First-principles data

At the r2SCAN level, Mg3Ag2Bi [P4/mmm] shows a states at the Fermi level of 0.27 per eV per atom.